{"formula": "trigonal Ge₃Si₅", "sg": "P3m1, trigonal", "xc": "GLLB-SC", "calculated band-gap energy [eV]": 0.71}
{"formula": "SnPtS4", "sg": "P-3m1", "xc": "PBE+D3(BJ)", "E_form [eV atom⁻¹]": -0.50}
{"formula": "Ti3C2Ge", "sg": "P63/mmc", "case": "-1.5% biaxial strain in the (0001) plane", "xc": "DFT-PBEsol", "cell volume per atom [Å³/atom]": 11.7}
{"formula": "trigonal NiCo₅Pd₂", "sg": "P3m1, trigonal", "case": "biaxially strained by -3% in the (0001) plane", "xc": "DFT (LDA)", "a-axis length [Å]": 2.458, "lattice parameter c [Å]": 16.53, "density [g/cm³]": 10.87, "mean nearest-neighbor separation [Å]": 2.409, "shortest center-to-vertex distance in the Co coordination polyhedron [Å]": 2.382, "d_max from Co to its first coordination shell [Å]": 2.606}